Computed values

* diphosphorus trisulfide [P2₁/m, no. 11]: LDA volume per atom 18.8 Å^3/atom
* CdZnS₂ [P4̄m2, no. 115]: Stillinger-Weber (force field) volume per atom 22.2 Å^3/atom